First-principles data

Crystal; Symmetry; System; Method; Remark; Result
amorphous indium zinc oxide with an atomic In:Zn ratio of 1:5; -; "O atom (bonded to 4 Zn; 3.76 Å from the defect) at interstitial H (charge +1; as a hydroxyl; nearest metals Zn at 2.3 Å, Zn at 2.4 Å, In at 2.5 Å, In at 2.7 Å and Zn at 2.9 Å)"; LAK on r2SCAN geometries; "such values missed their lab check; a learned potential made the glass"; C_Q(¹⁷O) -1.82 MHz
4H-SiC; P63mc; As on Si's site next to Be on Si's site, 4H polytype, charge 0, spin 1/2, on the hexagonal site of Si and the quasi-cubic site of Si, about C1 symmetry, nucleus: Si with 4 C at 1.86 to 1.90 Å, 1.86 Å from the atom with the most spin, the 2nd highest in isotropic coupling's size of 3 such; HSE; the isotropic part lacks core polarization; "²⁹Si isotropic hf coupling (Axx + Ayy + Azz)/3 26.3 MHz; anisotropic part b of the silicon-29 hyperfine interaction (where A∥ = a + 2b) 0.82 MHz"
In-Ga-Zn oxide (amorphous, 2:1:2 metal atomic ratio); -; "In atom (bonded to 5 O; 3.87 Å from the defect) at interstitial H (charge +1; as a hydroxyl; nearest metals Ga at 2.4 Å, Zn at 2.4 Å, Ga at 2.9 Å, Zn at 3.0 Å and In at 3.3 Å)"; LAK on r2SCAN geometries; "such values missed their lab check, which had only other elements; a learned potential made the glass"; ¹¹⁵In C_Q 211 MHz
orthorhombic (Pca2_1) Hf0.5Zr0.5O2(001) ferroelectric capacitor with Zr-terminated ZrB2(0001) electrodes at zero bias; -; 8 cation planes thick, ordered alloy, AlB2-type ZrB2 strained to fit the film, abrupt single-domain model, polarization counted from cubic fluorite, polarized from bottom to top, with one O moved from the film's outermost layer into the electrode at the bottom interface, one per 79 Å², neutral cell; r2SCAN+rVV10; "not checked against measurements; the film became distorted at an interface"; "distance between the vacant site and its nearest Zr neighbour in the relaxed structure 2.15 Å; distance between the vacant site and its nearest O neighbour in the relaxed structure 2.59 Å; distance between the vacant site and its nearest Hf neighbour in the relaxed structure 2.11 Å; post-relaxation distance between the moved O and the closest Zr 1.99 Å; post-relaxation distance between the moved O and the closest B 1.44 Å"
SrTiO3 in the perovskite structure with 1 Nd and 1 Al substituting for Sr and Ti, respectively, per 8 f.u.; -; one special quasirandom structure, stress-free, space group P1, pseudo-cubic axes ordered a ≤ b ≤ c; PBEsol on r2SCAN+rVV10 geometries; this method missed its lab check; "high-frequency dielectric constant along a 5.93; optical dielectric constant along the b axis 5.98; electronic (ion-clamped) permittivity along c 5.98"
non-crystalline Hf2Si2O5N2; -; reaction Hf-O + HCl → Hf-Cl + H-O of one molecule with one Hf-O bond, site-averaged over 3 representative bonds; PBE0-D3(BJ) on r2SCAN+rVV10 geometries; "the same calculation in r2SCAN+rVV10 missed its lab check on reaction energies; a learned potential made the glass; the search is unsure in glasses with a metal; many such bonds gave no path; at some sites the attacked bond doesn't fully break; at some sites it includes a lasting rearrangement of the glass"; energy of reaction from the separated gas molecule and glass, negative when energetically favored -0.03 eV
In-Ga-Zn oxide (amorphous, 1:3:6 metal atomic ratio); -; "In atom (bonded to 5 O; 3.32 Å from the defect) at an O vacancy holding one H (charge +1; as H on metal; the missing O was bonded to 3 In and 1 Zn; nearest metals In at 2.2 Å, In at 2.5 Å, Zn at 2.5 Å, In at 2.5 Å and In at 3.0 Å)"; r²SCAN; "such values missed their lab check, which had only other elements; a learned potential made the glass"; "¹¹⁵In C_Q -141 MHz; quadrupolar asymmetry 0.13"
zinc-blende InP; F-43m; technetium dopant on an indium site (Tc_In), lowest-energy configuration for each charge state; HSE; -; "(+2/+1) double donor level above the valence band 0.02 eV; rate of change with pressure of ET − EV for the (+2/+1) level -31 meV/GPa; pressure dependence of the (+2/+1) level depth below EC, d(EC − ET)/dP 120 meV/GPa"
pristine Ti(0001); -; ordered monolayer of the carboxylic acid C11H5F17O2 (R-COOH → RCOO* + ½ H2, R = 1H,1H,2H,2H-perfluorodecyl), surface density 2.69 molecules per nm², 1 in each cell; BEEF-vdW on rev-vdW-DF2 geometries; "not checked against measurements; r2SCAN+rVV10's magnetism here may be an artefact; a carboxylate has bent over, and binds through its carbon too; without spin, though the layer may be magnetic"; monolayer formation energy per molecule from the uncoated substrate and the vapor (negative values favorable) -5.22 eV
hydroxylated β-Ga2O3(010), with 5.8 terminal OH and 5.8 bridging OH per nm²; -; "reaction O-Sn(NMe2)3* + H2O → O-Sn(NMe2)2(OH)* + HNMe2 (co-reactant's ligand exchange; following O-H* + Sn(NMe2)4 → O-Sn(NMe2)3* + HNMe2; the grafted Sn is bonded to one O and one OH of the surface), 1.37 nm² cell"; r2SCAN+rVV10; "not checked against measurements; the reference surface relaxed to a lower form"; "energy of adsorption before reaction, with negative values for bound states -0.85 eV; overall reaction energy, from separated reactants to separated products -0.27 eV; energy change from the separated reactants to the separated products, at the energetically preferred site found -0.52 eV; reaction energy ΔE, separated reactants → adsorbed products (before desorption) -0.17 eV"
HfSiO4; I41/amd; Al on Si's site next to interstitial H, in its lowest form at each charge; DD-r2SCAN; "the supercell may bias an open shell's anisotropy; not checked against measurements"; "lowest principal value of the force dipole tensor at defect charge q = +1, Fermi level at the top of the valence band (positive when it dilates the crystal) 7.0 eV; middle principal elastic dipole moment at charge +1, Fermi level at VBM (sign convention: positive expands the crystal) 8.5 eV; largest principal value of the elastic dipole tensor in charge state +1 with the Fermi level at the VBM (positive for lattice expansion) 14.9 eV"
WCl5 adsorbed on bare θ-TaN(0001), ending in Ta; -; coverage 1.12 per nm², intact; vdW-DF2; "partly dissociated, with a bond stretched by over 18%; the surface is metastable, as it has a lower form; at best metastable, as a reacted form is lower in r2SCAN+rVV10"; shortest W(adsorbate)-Ta(surface) bond length 2.68 Å
(111) surface of copper, initially bare, with 1.5 oxygen atoms added per square nanometer; -; recoil ejection of CuO from the surface, kick along the outward normal to the group CuO as a whole with ligands that it shared with its neighbours, which has 9 Cu-Cu and 2 O-Cu bonds to the surface and whose Cu lies 1.09 Å below the highest atom, 0.66 nm² cell at 0 K; RPBE on r2SCAN geometries; the same calculation in r2SCAN missed its lab check on differences between elements' cohesive energies; energy cost of removing a neutral CuO group with both fragment and surface held rigid 4.75 eV
gas-phase reaction Ga(C2H5)2F + HF → Ga(C2H5)F2 + C2H6; -; -; ωB97M-V//ωB97X-D3(BJ); this method missed its lab check on activation energies; ΔH‡ (298 K, singlet path, vs. separated reactants) 23.6 kJ/mol
AlMo3; Pm-3n; self-supporting film (orientation (110), thickness 0.61 nm), 7 atomic layers, Mo termination top and bottom, bulk-truncated d12(Mo–Al) = 0.87 Å; PBEsol on rescaled r2SCAN geometries; not checked against measurements; "excess energy with respect to bulk at 0 K with metallic aluminum as the reference for surplus atoms 0.864 eV per atom; surface energy per nominal area at 0 K (excess atoms referenced to Al metal) 2.83 J m-2"
NbSi2; P6_222; zirconium dopant on a silicon site (Zr_Si); r²SCAN; -; "partial charge on zirconium from Bader analysis 1.24 e; local magnetic moment on Zr 0 μ_B; V_rel 12.1 Å³; d_min(Zr-Si) 2.70 Å; d_min(Zr-Nb) 2.75 Å"